Calculated properties

When gaseous HfMe2 (name: dimethylhafnium) is calculated with ωB97M-V without VV10//ωB97X-D3(BJ) (remark: the spin-orbit correction may lower a closed shell slightly too much), the μ is 0.18 D.

When a surface Ru atom (bonded to 9 Ru, and to Hf of the adsorbate; level with the adsorbate-free surface's top heavy atom) beside the adsorbed product of the step HfCl4 → HfCl3* + Cl* on bare Ru(0001) slab (adsorbed at a surface density of 0.99 × 10¹⁴ per cm²) is calculated with r²SCAN ΔSCF on r²SCAN+rVV10 geometries (remark: its lab check passed, but had no case like this; the product may have lower forms), the ruthenium 3d5/2 electron binding energy below the Fermi level after calibration against a single experimental peak is 279.58 eV, the ΔBE(Ru 3d5/2) vs. the substrate peak is -0.41 eV, the initial-state contribution to the substrate-referenced ruthenium 3d5/2 binding-energy shift is -0.47 eV and the Ru 3d5/2 XPS shift due to final-state effects, measured from the substrate's own peak is 0.06 eV.

We ran HSE06 + transition-state theory with a kT/h prefactor on a Si DB (Si_3 back-bonded) near SiO2/Si0.75Ge0.25(001), with Si0.75Ge0.25 strained to Si (0.8 Å into the Si0.75Ge0.25 from interface 2, total charge 0, reaction: Si• + HCl → Si-Cl + H) (remark: one path at one site in one model; the released atom ends up bonded, not free; not checked against measurements) and found that its log10 kf (kf in s⁻¹, ZPE-corrected) at 125 °C is 9.4, its log10 kf (kf in s⁻¹, ZPE-corrected) at 400 °C is 11.1, its log10(k_rev/s⁻¹) with zero-point energy correction at 125 °C is -1.1 and its log10(k_rev/s⁻¹) with zero-point energy correction at 400 °C is 4.9.

We ran r²SCAN-D4//ωB97X-D3(BJ) on the gas-phase ion-pair formation e⁻ + SiEt(OMe) → Si(OMe)⁺ + C2H5⁻ + e⁻ (remark: not checked against measurements) and found that its thermochemical threshold at 0 K is 9.50 eV.

When the gas-phase ion-pair formation e⁻ + Si(iBu)F3 → SiF3⁻ + iBu⁺ (rearranged) + e⁻ is calculated with ωB97M-V//ωB97X-D3(BJ) (remark: not checked against measurements), the thermochemical threshold at 0 K is 8.10 eV.

When zinc- and silicon-codoped wurtzite AlN, with 8.33% and 8.33% of cation sites occupied, respectively ((0001) film, +1% epitaxial strain, one Al40Zn4Si4N48 SQS supercell, single-domain state) is calculated with PBEsol (remark: not checked against measurements), the elastic modulus C11 is 351 GPa, the elastic modulus C12 is 121 GPa, the elastic modulus C13 is 105 GPa, the elastic modulus C33 is 324 GPa and the elastic modulus C44 is 109 GPa.

When the reaction BCl2* → BCl* + Cl* (decomposition of an adsorbed fragment; the group's Cl moves to a surface Si atom that is two bonds from its site, and its B atom bonds to a surface Ge atom that is two bonds from its site) at the two atoms of one dimer (Si-BCl2 and Si-Cl) on otherwise bare Si0.5Ge0.5(001)-2×1 surface, biaxially strained by −2.0% to match the in-plane lattice of Si (periodic surface cell, 2.36 nm²) is calculated with RPBE//r²SCAN+rVV10 (remark: not checked against measurements; one random arrangement of the alloy), the reaction energy to the product at the most stable site found is 0.11 eV.

We ran HSE06 (partly with r²SCAN force constants) + T-matrix and Boltzmann transport on C on In's site in zinc-blende InP in F-43m (neutral, 1 unpaired electron, C relaxed off the site, 1e20 defects/cm³) (remark: the same calculation in r2SCAN missed its lab check; leaves out scattering by the defect's spin or reorientation) and found that its phonon thermal conductivity at 200 K is 31.7 W/m·K, its phonon thermal conductivity at 400 K is 18.9 W/m·K and its phonon thermal conductivity at 600 K is 13.8 W/m·K.

When interstitial H near the interface of amorphous Al2O3 on amorphous In3GaZn2O8 (0.2 Å into the amorphous Al2O3 from interface 2, bonded to 1 O at charge +1, bonded to 1 Ga at charge -1) is calculated with HSE06 (remark: one site in one model; a metastable level; the H stays a proton, with its electrons on the stack's own atoms; this method missed its lab check; includes rebonding), the ε_vert(-1→0) − E_VBM(a-In3GaZn2O8) is 0.04 eV, the Franck-Condon relaxation energy in charge state 0 after the vertical transition from -1 is 2.22 eV and the configuration-coordinate difference ΔQ between the 0 and -1 charge states is 4.2 amu^½ Å.

When a C atom (in C9H24HfN3; bonded to 3 H and N; C-N 1.48 Å; one of 2 alike) of the adsorbed product of the step Hf(NEtMe)4 → Hf(NEtMe)3* + NEtMe* on bare monoclinic HfO2(-111) (coverage 0.76 per nm²) is calculated with r²SCAN+rVV10 (remark: the product may have lower forms), the shortest C–H bond is 1.09 angstrom, the max. C-H bond distance is 1.10 angstrom and the vertical distance above the highest heavy atom of the adsorbate-free surface is 1.9 angstrom.

When an O_C center in diamond (carbon) (1×10²⁰ cm⁻³ of defects in the -2 charge state, neglecting phonon-carrier scattering) is calculated with r²SCAN + T-matrix and Boltzmann transport (remark: this method missed its lab check on dopants that give free carriers), the mean defect scattering rate of 4 THz phonons is 0.50 ns⁻¹, the mean defect scattering rate of 6 THz phonons is 3.5 ns⁻¹, the mean defect scattering rate of 8 THz phonons is 87 ns⁻¹, the mean defect scattering rate of 12 THz phonons is 180 ns⁻¹, the mean defect scattering rate of 16 THz phonons is 150 ns⁻¹ and the mean defect scattering rate of 24 THz phonons is 120 ns⁻¹.

We ran r²SCAN+rVV10//rev-vdW-DF2 on the reaction SiClCH3* → CH3* + SiCl* on Ru/Si-terminated CsCl-type RuSi(110) (remark: not checked against measurements) and found that its reaction energy with each species adsorbed separately is 0.77 eV.

When α-PbO2-structured TiO2 with 2 Er replacing Ti and 1 vacant O site for every 12 formula units (most favorable arrangement found, no external stress) is calculated with r²SCAN+rVV10 (remark: this method missed its lab check; the rutile cell can't hold a distortion that may lower it; the α-PbO2-type cell is partly reconstructed; these methods wrongly put other TiO2 phases below rutile; the α-PbO2-type cell's phonons weren't tested), the total energy with respect to the rutile phase is -78.6 meV per formula unit.

When a Zn atom (neighbours O at 1.97, 2.01, 2.05 and 2.06 Å; nearest metal Zn at 2.79 Å; 4.61 Å from the defect) at an O vacancy (charge +1; the missing O was bonded to 1 Ga and 3 Zn; nearest metals Ga at 1.9 Å, Zn at 2.1 Å, Zn at 2.8 Å, Zn at 3.1 Å and Ga at 3.3 Å) in a-InGaZnO4 (cooling rate 3 K/ps) is calculated with LAK on r²SCAN geometries (remark: a learned potential made the glass; it may ionize in a larger cell; this form is never the stable one in HSE06), the Ns↑ − Ns↓ in the atom's PAW sphere is 0.003 electrons, the l = 1 projected spin population in the atom's PAW augmentation sphere is 0.002 electrons and the d contribution to the atomic spin moment inside the PAW sphere is 0.002 electrons.

We ran r2SCAN on a water interstitial (H2O or 2 OH) in amorphous In-Ga-Zn oxide of atomic ratio In:Ga:Zn = 3:2:1 (charge 0, as two hydroxyls, with O bonded to Ga at 1.92 Å, In at 2.19 Å, In at 2.40 Å, and O bonded to In at 2.07 Å, In at 2.13 Å) (remark: a learned potential made the glass) and found that its highest harmonic wavenumber of the defect with the host atoms frozen is 3531 1/cm and its average partial charge of that oxygen from Bader analysis is -1.28 e.

We ran r²SCAN+rVV10 on the band of the antisymmetric N-H stretch of hydrogen-bonded NH2 bonded to Si (one mode per cell) at the reacting site before the step N-MoF5* + NH3 → N-MoF4(NH2)* + HF (earlier: MoF6 binds at N-H and loses F as HF; one surface proton had also moved) on NH2/NH-terminated β-Si3N4(0001) (6.0 NH2 nm⁻², 6.0 NH nm⁻²) (supercell cross-section 1.5 nm²) and found that its mean length of the bonds involved in the stretch is 1.013 angstrom, its bond-parallel Cartesian force constant k∥ between the two bonded atoms is 41.2 eV/Å² and its hydrogen-to-nitrogen distance in the hydrogen bond is 2.18 angstrom.